| Formula | Space group | Case | Theory | Remark | Δγ per 1% of sites (dilute random solution estimate) [mJ/m²] |
|---|---|---|---|---|---|
| cubic gold | Fm-3m | Ta_Au at the (111) CTB | r2SCAN meta-GGA | this method missed its lab check | 2.4 |
| cubic metallic silver | Fm-3m | S_Ag at the (111) intrinsic stacking fault | r²SCAN (VASP) | this method missed its lab check | -4.0 |
| cubic iridium | Fm-3m | Ca_Ir at the (111) intrinsic stacking fault | r2SCAN meta-GGA | this method missed its lab check | -30.6 |
| hexagonal elemental ruthenium | P6_3/mmc | Zr substituting for Ru at the I2 intrinsic stacking fault on (0001) | r2SCAN meta-GGA | this method missed its lab check | -29.8 |
| cubic Al | Fm3̄m, No. 225 | substitutional Bi solute on the Al site at a coherent (111) twin boundary | r²SCAN (VASP) | this method missed its lab check | -4.7 |
| Cu | Fm-3m | Si on Cu's site at the intrinsic stacking fault on (111) | r2SCAN meta-GGA | this method missed its lab check | -8.7 |
| Rh | Fm-3m | Al on Rh's site at the coherent twin boundary on (111) | r2SCAN meta-GGA | this method missed its lab check | -5.8 |